DFT results

We ran DFT-r2SCAN on orthorhombic AgS3SnY [No. 62] and found that its electron DOS effective mass is 1.0 m_e, its effective conduction band density of states (300 K) is 2.7e+19 per cm³, its energy separation to the next conduction band is 0.10 eV, its hole effective mass m_h* is 1.1 m_e, its density of states effective mass of holes is 1.6 m_e and its effective density of states at the valence band edge at 300 K is 5.1e+19 per cm³.